First-principles data

Q: What does hybrid DFT (HSE06) give for the F_O defect in alpha-aluminum oxide (q = -1, F displaced from the lattice site on relaxation, similar to a vacancy–interstitial complex)?
A: The on-site IFC of F (softest axis) is 8.0 eV/Å², the intermediate principal value of the onsite force-constant tensor Φ_ii of the fluorine atom is 10.8 eV/Å² and the largest eigenvalue of the on-site force-constant matrix of F is 21.0 eV/Å².

Q: What does DFT (r2SCAN) give for the F_As defect in cubic boron arsenide (charge state +1, 1 unpaired electron, off-center F)?
A: The on-site IFC of F (softest axis) is 2.9 eV/Å², the intermediate principal value of the onsite force-constant tensor Φ_ii of the fluorine atom is 3.0 eV/Å² and the largest eigenvalue of the on-site force-constant matrix of F is 22.6 eV/Å².

Q: What does hybrid DFT (HSE06) give for the Fᵢ defect in 3C-silicon carbide (F4̄3m, no. 216) (defect charge of +1) (remark: from a small supercell, whose images affect the defect strongly; rough, as an atom is too loosely held to be harmonic)?
A: The on-site IFC of F (softest axis) is 1.6 eV/Å², the intermediate principal value of the onsite force-constant tensor Φ_ii of the fluorine atom is 6.3 eV/Å² and the largest eigenvalue of the on-site force-constant matrix of F is 45.5 eV/Å².

Q: What does DFT-PBEsol give for the Fᵢ defect in C (carbon) (Fd3̄m, no. 227) (defect charge of +1) (remark: from a small supercell, whose images affect the defect strongly; rough, as an atom is too loosely held to be harmonic)?
A: The on-site IFC of F (softest axis) is 5.2 eV/Å², the intermediate principal value of the onsite force-constant tensor Φ_ii of the fluorine atom is 23.5 eV/Å² and the largest eigenvalue of the on-site force-constant matrix of F is 91.2 eV/Å².

Q: What does hybrid DFT (HSE06) give for the F_O defect in β-gallium(III) oxide (charge state +1, on the three-coordinate oxygen site next to two octahedrally coordinated gallium atoms)?
A: The on-site IFC of F (softest axis) is 3.9 eV/Å², the intermediate principal value of the onsite force-constant tensor Φ_ii of the fluorine atom is 4.4 eV/Å² and the largest eigenvalue of the on-site force-constant matrix of F is 11.5 eV/Å².